Simulation summary

amorphous Si3N4 with 4.3 NH2 and 4.3 NH per nm², reaction Mo(C6H6)2 → Mo(C6H6)* + C6H6 at a full inhibitor layer of acetic acid (bound by AcOH + NH2* → C2H3O2* + NH3; 4.3 per nm²), 1.16 nm² cell, gas at 10 Pa / transition-state theory on optB88-vdW//r2SCAN+rVV10 (remark: not checked against measurements; from a constrained structure, not a true saddle; its edge-sharing tetrahedra may be unusually reactive; one patch of a glass that a learned potential made; the slab has a lower form; the true top may be higher; with estimated vibrations) / Arrhenius activation energy of the reaction from the adsorbed state (250 °C): 1.29 eV / log10 of the rate constant of the reaction from the adsorbed state in s⁻¹ (250 °C): -0.2
cubic Y2O3 (Ia-3), vacancy of Y, charge +2, spin 3/2, on the Y site with 6 O at a mean 2.28 Å, about C2 symmetry, nucleus: Y with 6 O at 2.20 to 2.40 Å, 2.4 Å from the atom with the most spin, mean of 2 alike / r2SCAN on HSE06 geometries (remark: the state is in doubt; the ground state is unsure; the isotropic part lacks core polarization) / isotropic ⁸⁹Y hyperfine coupling a: 1.33 MHz / axial ⁸⁹Y hyperfine coupling b (A∥ = a + 2b): -0.24 MHz
wurtzite ZnO doped with Ga (8.33% of cation sites), charge-compensated by cation vacancies (4.17% of cation sites), stress-free, one quasi-random Zn42Ga4O48 cell / r2SCAN+rVV10 (remark: this method missed its lab check) / optical permittivity perpendicular to c: 4.23 / optical permittivity along c: 4.29
scandium trialuminide (Pm3̄m), freestanding 0.72-nm-thick (110)-oriented thin film, 5 atomic layers, both faces Al-terminated, with 4.2 N atoms/nm² adsorbed in an ordered layer on the top face, 300 K, current along [1-10] / r2SCAN (remark: not checked against measurements) / ballistic conductance per width: 3.92 G₀/nm / ballistic conductance per cross-sectional area: 0.420 ×10¹⁵ S/m² / ratio to the bulk's ballistic conductance per area: 0.736 / ratio to the bulk's conductivity (at the same constant relaxation time): 0.357 / ratio to the clean film's ballistic conductance (along the same crystal direction): 0.644
Si–N bond cleavage by aqueous HF₂⁻ in the silicon nitride cluster model Si(NH₂)₂F-NHSiH₃, 1 further explicit water, etchant at 1 mol/L, associative path / LC-ωPBE-D3(BJ)/SMD//B3LYP-D4 (remark: this method missed its lab check; probably overstates the barrier, as another protonated group would leave first; with so few waters the separated reactants lie too high, so the etchant seems too reactive; ωB97M-V's Si-N barriers are far below those from measured etch rates) / Gibbs energy barrier at 25 °C (largest rise from the reactants or any minimum reached first): 49.7 kJ/mol / log10 of the Eyring rate per bond in s⁻¹ (25 °C, 1 mol/L of etchant): 4.1
an adlayer of Me-amd on Ru/Si-terminated CsCl-type RuSi(110), 0.97 nm² cell, Me-amd: N,N'-dimethylacetamidinate / RPBE//rev-vdW-DF2 (remark: not checked against measurements) / mean formation energy per adsorbate (1.0 per nm², against CH4(g), NH3(g) and H2(g)): 5.22 eV / mean formation energy per adsorbate (2.1 per nm², against CH4(g), NH3(g) and H2(g)): 5.32 eV / mean formation energy per adsorbate (3.1 per nm², against CH4(g), NH3(g) and H2(g)): 5.65 eV / mean formation energy per adsorbate (4.1 per nm², against CH4(g), NH3(g) and H2(g)): 6.62 eV
amorphous InGaZnO4 of low density (5.53 g/cm³), O atom (bonded to 1 Ga and 2 Zn; 3.77 Å from the defect) at an O vacancy holding one H (charge +1; as H on metal; the missing O was bonded to 2 In and 1 Zn; nearest metals In at 2.1 Å, In at 2.1 Å, Zn at 2.7 Å, Zn at 3.6 Å and Zn at 3.6 Å) / LAK on r2SCAN geometries (remark: such values missed their lab check; a learned potential made the glass) / quadrupole coupling C_Q of ¹⁷O: 4.74 MHz
wurtzite zinc oxide, defect pair of substitutional Si on the Zn site and a Zn vacancy defect, charge +1, spin 1/2, about C1 symmetry, nucleus: O with 4 Zn at 1.96 to 1.99 Å, 3.01 Å from the atom with the most spin / r2SCAN on HSE06 geometries / quadrupole coupling eQVzz/h of ¹⁷O: -0.69 MHz / net spin on the atom (in its Voronoi cell): 0.045 electrons
amorphous In-Ga oxide (In:Ga = 1:5), O atom (neighbours Ga at 1.89 Å (which has 4 O), Ga at 1.89 Å (4 O), Ga at 1.94 Å (3 O); 3.2 Å from the defect) at an O vacancy holding one H (charge 0; as H on metal; the missing O was bonded to 1 In and 2 Ga; nearest metals Ga at 1.8 Å, Ga at 2.0 Å, In at 2.1 Å, Ga at 3.6 Å and Ga at 3.6 Å) / r2SCAN (remark: not checked against measurements; a learned potential made the glass; it may ionize in a larger cell; this form is never the stable one in HSE06) / isotropic ¹⁷O hyperfine coupling: -94.0 MHz / principal ¹⁷O hyperfine value (smallest in size): -87.0 MHz / principal ¹⁷O hyperfine value (middle in size): -87.0 MHz / principal ¹⁷O hyperfine value (largest in size): -108 MHz
Mg2Tl (P-62m), r2SCAN structure / PBEsol / mean Fermi velocity: 9.22 ×10⁵ m/s
the reaction AlH2F* → AlH2* + F* on Al-terminated Al3Ti(110) / harmonic transition-state theory on r2SCAN+rVV10//rev-vdW-DF2 (remark: the same calculation in rev-vdW-DF2 missed its lab check on barriers) / log10 of the forward rate constant in s⁻¹ (200 °C): 6.4 / log10 of the forward rate constant in s⁻¹ (300 °C): 7.6 / log10 of the forward rate constant in s⁻¹ (400 °C): 8.4 / log10 of the backward rate constant in s⁻¹ (300 °C, per site at unit coverages): 11.0 / log10 of the reaction probability per collision from the gas (300 °C): 0.0
surface step MoI* + H* → Mo* + HI* on a Mo(110) surface / RPBE//rev-vdW-DF2 (remark: this method puts whole depositions too far uphill) / reaction energy (each species adsorbed separately): 2.22 eV
the reaction cyclo[C(CH2CH3)CH2CH2CHCH]* → EtCpH* + H* on Al-terminated RuAl(100), EtCpH: 1-ethylcyclopentadiene / RPBE//rev-vdW-DF2 / activation barrier from the adsorbed reactant: 1.45 eV
Cu (Fm-3m), Ni on Cu's site at the coherent twin boundary on (111) / r2SCAN / Bader charge of Ni (on the site nearest the fault plane): -0.08 e / distance from Ni to its nearest atom (on the site nearest the fault plane): 2.518 Å / Bader charge of Ni (far from the fault): -0.08 e / distance from Ni to its nearest atom (far from the fault): 2.516 Å / relaxation volume (far from the fault): -1.3 Å³
HfO₂:(Al,F) in the polar Pca2₁ phase, 3.12% cation-site Al and 1.56% anion-site F, stress-free, one quasi-random Hf31AlO63F cell, uniform polarization reversal with oxygen crossing the cation planes, through Pbcm / r2SCAN (remark: the same calculation in r2SCAN+rVV10 missed its lab check; real films switch at far lower fields) / intrinsic coercive field from the path's steepest slope (forward): 16.2 MV/cm / intrinsic coercive field from the path's steepest slope (backward): 16.2 MV/cm
H-Si(111) surface with each top Si atom singly terminated, etch step (*Si)GeH2(OH) → *Si(OH) + GeH2(g) (GeH2 leaving), 1.15 nm² cell / HSE06-D3(BJ)//r2SCAN+rVV10 (remark: r2SCAN+rVV10 missed its lab check on barriers; the products lie above the transition state; the saddle covers only part of the step) / activation barrier: 1.32 eV / overall barrier (largest rise from any state to a later one, desorption included): 1.77 eV
elementary step CH₃NH* → CH₃* + NH* over silicon-terminated ZrSi₂(021) indexed with c < a < b / rev-vdW-DF2 (remark: this method missed its lab check) / activation barrier from the adsorbed reactant: 2.24 eV
clean (0001) surface of ruthenium, band of the antisymmetric deformation of CH3 bonded to Ru and Si (mixed with the antisymmetric deformation of CH3 bonded to Si; the higher in wavenumber of 2 such; 2 modes per cell) at the reacting site before the step Cl* + SiMe3* → SiMe3Cl (earlier: SiMe3Cl dissociates at its bond to Cl), 1.0 nm² cell / rev-vdW-DF2 (remark: such values missed their lab check in r2SCAN+rVV10) / harmonic wavenumber (intensity-weighted mean): 1384 cm-1
Pca2_1 Hf₀.₅Zr₀.₅O₂ (001) slab in vacuum (6 cation layers), polar axis c, Hf and Zr in alternate planes, at -1.5% biaxial strain, with 1 × (OH⁻ added on the positive face and H⁺ added on the negative face) per 26 Å² cell / r2SCAN+rVV10 (remark: not checked against measurements; sensitive to the arrangement of H; the k-mesh can miss a band edge) / ionisation energy (polarization's positive face): 6.26 eV / ionisation energy (polarization's negative face): 6.70 eV / electron affinity (polarization's positive face): 2.75 eV / electron affinity (polarization's negative face): 3.19 eV / calculated band gap (counting any surface states): 3.51 eV
gaseous YBr2(NH2), name: amidodibromoyttrium / ωB97M-V//ωB97X-D3(BJ) / Y 5s share of the extra electron's orbital in the relaxed anion: 45 % / Y 4d share of the extra electron's orbital in the relaxed anion: 29 % / share of the extra electron's orbital in the relaxed anion that lies outside the free atoms' occupied shells: 23 % / root-mean-square radius of the extra electron's orbital in the relaxed anion: 2.3 Å
Si-substituted HfO₂ with the tetragonal P42/nmc structure and an Si cation fraction of 6.25%, clamped to the polar phase's (001) plane at -1% biaxial strain, in its own lowest orientation, one quasi-random Hf30Si2O64 cell / PBEsol (remark: not checked against measurements; the tetragonal cell is distorted, and is tetragonal only on average) / mean optical permittivity: 5.02
gas-phase NbF₅···SiH(CH₃)₃ adduct formed prior to ligand exchange to NbHF₄ and SiF(CH₃)₃, singlet / ωB97X-D3(BJ) / entropy at 298 K and 1 bar relative to the separated reactants: -147.2 J/(mol K) / Nb-Si distance (additional bond between the two reactants): 3.38 Å / Nb-Si Mayer bond order (additional bond between the two reactants): 0.16 / total Hirshfeld charge on the first reactant's atoms: -0.15 e
amorphous Ga-Zn mixed oxide with a molar Ga-to-Zn ratio of 1:1, O atom (bonded to 2 Ga and 1 Zn; 3.67 Å from the defect) at an O vacancy holding two H (charge +2; as one H on metal and a hydroxyl; the missing O was bonded to 2 Ga and 2 Zn; nearest metals Ga at 1.8 Å, Zn at 2.6 Å, Zn at 2.9 Å, Ga at 3.0 Å and Zn at 3.1 Å) / r2SCAN (remark: such values missed their lab check; a learned potential made the glass) / quadrupole coupling C_Q of ¹⁷O: 5.39 MHz / field-gradient asymmetry η: 0.45
reaction Ta((CH3)3CN)(CH3NCH2)(N(CH3)2)2* → Ta((CH3)3CN)(N(CH3)2)2* + CH3NCH2* on Al-terminated Al3Ta(110) / harmonic transition-state theory on rev-vdW-DF2 (remark: this method missed its lab check on barriers; the saddle has no imaginary mode on a rigid slab) / log10 of the forward rate constant in s⁻¹ (200 °C): 2.0 / log10 of the forward rate constant in s⁻¹ (300 °C): 4.1 / log10 of the forward rate constant in s⁻¹ (400 °C): 5.6 / log10 of the backward rate constant in s⁻¹ (300 °C, per site at unit coverages): 4.6